Computed values

[r2SCAN, for the best-conducting or the mean polarisation] Rh2Ir (I41/amd): energy ħω_pl of the lowest plasma resonance (highest-conductivity or mean polarisation) = 9.23 eV
[r2SCAN+rVV10] Cu2ZnBeTe4 (I-42m): atomic volume = 25 Å³/atom
[r2SCAN+rVV10] tetragonal CuLaOSb (P4/nmm, #129): compression modulus = 73 GPa
[Meep, on r2SCAN with the gap of HSE06] monoclinic HfO6Pb2Ti (Pc, #7): metalens zone efficiency at 532 nm = 56 %
[r²SCAN] tetragonal F4LiLu (I41/amd, #141): static relative permittivity = 7
[r²SCAN] cubic Cu6P12SSi6Sn4 (I-43m, #217): total magnetic moment per atom = 0.0 Bohr magnetons per atom
[r²SCAN] rhombohedral InO6Sc3 (R3, #146): shear modulus = 82 GPa, elastic modulus = 214 GPa
[HSE06] tetragonal CrMnNbO6 (P42nm, #102): computed band gap = 2.5 eV